First-principles data

clean Ir(111), surface Ir atom (bonded to 9 Ir, and to I of the adsorbate; level with the adsorbate-free surface's top heavy atom; one of 6 alike) beside reacted HfI4 (split into HfI3 (on Ir) and I (on Ir)), coverage = 0.98/nm2 | r2SCAN ΔSCF on r2SCAN+rVV10 geometries (remark: its lab check passed, but had no case like this; other products may be lower) | Ir 4f7/2 binding energy (referenced to the Fermi level, calibrated to one measured line): 60.50 eV | ΔBE(Ir 4f7/2) vs. the substrate peak: -0.31 eV | Ir 4f7/2 XPS shift due to initial-state effects, measured from the substrate's own peak: -0.34 eV | Ir 4f7/2 core-level shift from the substrate line (final-state part only): 0.03 eV